DFT results

crystal  symmetry  system  theory  remark  result
NiAs2O4  P42/mbc  neutral As vacancy, 28-atom cell  DFT (PBEsol)  -  total spin magnetic moment of the cell 7 μ_B; maximum local spin moment 1.589 μ_B
Mg2SnSiN4  I-4  Ga substituting for Si, under +3% of biaxial strain in the (001) plane, 1 in 4  DFT (PBEsol)  -  total spin magnetic moment of the cell 0.916 μ_B; maximum local spin moment 0.074 μ_B
NaGaSi₂O₆ clinopyroxene  -  cadmium incorporated on the gallium sublattice, 1/4 substitution  DFT (PBEsol)  -  total spin magnetic moment of the cell 1 μ_B; maximum local spin moment 0.140 μ_B
In₆P₅As  C222, #21  neutral indium vacancy (next to 4 P), supercell size: 24 atoms  DFT (PBEsol)  doubtful  total spin magnetic moment of the cell 0.434 μ_B; maximum local spin moment 0.039 μ_B
MoWO₆  P4mm, #99  vanadium incorporated on the molybdenum sublattice, 1/4 substitution  PW91  doubtful  total spin magnetic moment of the cell 0.048 μ_B; maximum local spin moment 0.004 μ_B
Zn₂STe  R3m, #160  indium incorporated on the zinc sublattice (next to 3 S and 1 Te), 1/14 substitution  DFT (PBE)  doubtful  total spin magnetic moment of the cell 0.926 μ_B
willemite-II Si3N4  I-43d  C substituting for N, 1 in 16  AM05  -  total spin magnetic moment of the cell 1 μ_B; maximum local spin moment 0.334 μ_B
rhombohedral perovskite BiAlO₃  -  zinc incorporated on the aluminum sublattice, 1/8 substitution  DFT (PBEsol)  doubtful: the moment doesn't fit the electron count, so bands are partly filled on this k-mesh  total spin magnetic moment of the cell 0.558 μ_B; maximum local spin moment 0.044 μ_B
Th₂N₂Se  I4/mmm, #139  neutral thorium vacancy, supercell size: 25 atoms  r²SCAN+D3(BJ)-ATM  doubtful: the moment doesn't fit the electron count, so bands are partly filled on this k-mesh  total spin magnetic moment of the cell 3.561 μ_B; maximum local spin moment 0.530 μ_B
LiHS  Pmc21  P substituting for S (site 1 of 2), 1 in 8  DFT (r2SCAN)  -  total spin magnetic moment of the cell 1 μ_B; maximum local spin moment 0.373 μ_B
Rh2O3(III)-type In₂O₃  -  zinc incorporated on the indium sublattice (site 1 of 2), 1/16 substitution  optB88-vdW  doubtful: a missing or small moment may come from starting with too little spin, or none  total spin magnetic moment of the cell 0.000 μ_B; maximum local spin moment 0.000 μ_B
BN  P-6m2  neutral N vacancy (site 1 of 2), 48-atom cell  rVV10  -  total spin magnetic moment of the cell 1 μ_B; maximum local spin moment 0.048 μ_B
SnO₂  -  phosphorus incorporated on the oxygen sublattice in a sheet, 7.14% P substitution  DFT (r2SCAN)  -  total spin magnetic moment of the cell 1 μ_B; maximum local spin moment 0.326 μ_B
cubic AlF₃  -  neutral fluorine interstitial, supercell size: 32 atoms  PBE+D3(BJ)  -  total spin magnetic moment of the cell 1 μ_B; maximum local spin moment 0.670 μ_B
CoNiF₄  Cmmm, #65  neutral fluorine vacancy (next to 1 Co and 2 Ni), supercell size: 24 atoms  DFT (PBE)  -  total spin magnetic moment of the cell 4.969 μ_B; maximum local spin moment 2.591 μ_B
Ga4Se3S  P3m1  Zn substituting for Ga (site 3 of 4), 1 in 16  PBE+D3  doubtful  total spin magnetic moment of the cell 0.500 μ_B; maximum local spin moment 0.027 μ_B